{"compound": "(0001)-oriented C40 niobium digermanide surface", "system": "9.1 Å slab", "method": "r2SCAN", "E_vac − EF [eV]": 4.28}